Simulation summary

Crystal & Space group & Case & Functional & Result \\
\hline
A15 tungsten & - & +2.4% (110) biaxial strain, out-of-plane dimension fixed & MACE-MPA-0 (machine-learned potential) & energy relative to the unstrained cell 32.55 meV/atom; mean in-plane stress, positive in tension 12.52 GPa \\
Cs₂F₆RbRh & R-3, no. 148 & +2.25% [11-20]/[0001] shear strain & DFT (PBEsol) & energy relative to the unstrained cell 0.643 meV/atom; shear stress 0.487 GPa \\
GaLi₂ & Cmcm, no. 63 & under uniaxial strain of +1% in the [010] direction & PET-MAD-S 1.6 (machine-learned potential) & energy relative to the unstrained cell 0.187 meV/atom; uniaxial stress, positive in tension 0.361 GPa \\
As₄SiSnZn₂ & I-42m, no. 121 & -0.8% isotropic strain within the (001) plane & DFT (PBEsol) & energy relative to the unstrained cell 0.933 meV/atom; mean in-plane stress, positive in tension -0.827 GPa \\
stannite Cu₂HgSnTe₄ & - & +1.5% isotropic strain within the (001) plane & DFT (LDA) & energy relative to the unstrained cell 2.205 meV/atom; mean in-plane stress, positive in tension 0.861 GPa \\
strontium peroxide (SrO₂) & Cmcm, no. 63 & -3% axial strain along [100] at fixed cross-section & GAM & energy relative to the unstrained cell 3.820 meV/atom; uniaxial stress, positive in tension -1.806 GPa \\
Cs5K3S2Se2 & Cm & +1.2% uniaxial strain along [100] & DFT (PBEsol) & energy relative to the unstrained cell 0.236 meV/atom; uniaxial stress, positive in tension 0.150 GPa \\
cadmium diarsenide (CdAs₂) & I4₁22, no. 98 & -3% (001) biaxial strain, out-of-plane dimension fixed & DFT (PBEsol) & energy relative to the unstrained cell 14.38 meV/atom; mean in-plane stress, positive in tension -3.126 GPa \\
Au₃Cu & Pm-3m, no. 221 & -1% isotropic strain within the (110) plane & mBEEF & energy relative to the unstrained cell 1.643 meV/atom; mean in-plane stress, positive in tension -1.511 GPa \\
TaP & I41md & -0.8% uniaxial strain along [110] & DFT (r2SCAN) & energy relative to the unstrained cell 1.341 meV/atom; uniaxial stress, positive in tension -3.323 GPa \\
wurtzite zinc(II) sulfide & P6₃mc, no. 186 & +1% isotropic strain within the (10-10) plane & DFT (r2SCAN) & energy relative to the unstrained cell 1.579 meV/atom; mean in-plane stress, positive in tension 1.423 GPa \\
KAlSeTe & I212121 & +2.4% uniaxial strain along [010] & mBEEF & energy relative to the unstrained cell 2.305 meV/atom; uniaxial stress, positive in tension 0.945 GPa \\